First-principles data

formula, space group, system, method, remark, result
the reaction SiH4* → SiH3* + H* on Si-terminated CoSi2(111) precovered with 3.4 acac per nm², -, "1.49 nm² cell, acac: acetylacetonate", harmonic transition-state theory on r²SCAN+rVV10//rev-vdW-DF2, "the same calculation in rev-vdW-DF2 missed its lab check on clean surfaces' barriers; the surface itself rearranges; the layer rearranges into a lower form than its reference; the layer has a lower arrangement that the search missed; counts from the reactant's rearranged layer; the top may be too high, as its layer is in a higher form than the reactant's", decadic logarithm of the forward rate coefficient in s⁻¹ at 200 °C -12.7; decadic logarithm of the forward rate coefficient in s⁻¹ at 300 °C -8.8; decadic logarithm of the forward rate coefficient in s⁻¹ at 400 °C -6.0
reaction Rh(EtCp)(cod)* + O* → Rh(cyclo[CCH2CH2CHCHCH2CH2CH])(EtCp)* + OH* on Rh(211), -, "cod: 1,5-cyclooctadiene", RPBE//rev-vdW-DF2, "an adsorbate's ring lies on the surface, and has nearly left its metal", energy barrier measured from the isolated adsorbed reactants 1.03 eV
4H-silicon carbide, "P63mc, no. 186", "missing Si atom paired with Si-site Al, on the hexagonal site of Si and the quasi-cubic site of Si, net spin 1 μB at charge 0 and 2 μB at charge -1, in a metastable form at charge 0", HISS + one-dimensional multiphonon theory with HSE06 coupling, "the same atoms are lower as another defect; may be a broken-symmetry spin state; the spin is unsure; the pair isn't bound at some charges; from an extrapolated curve; other routes probably dominate; such values missed their lab check badly, and real capture can be far faster", "hole capture cross-section σp at room temperature via direct multiphonon emission, defect charge q = -1 before capture 4.7e-15 cm²"
amorphous InGaZnO_x (In/Ga/Zn molar ratio 1/4/1), -, "O atom (bonded to 3 Ga at 1.83 to 1.97 Å) (the higher in coupling of 2 such), defect-free, quenched sample 7", HSE06 on r²SCAN geometries, such values missed their lab check; a learned potential made the glass, ¹⁷O NMR quadrupolar coupling parameter C_Q 5.76 MHz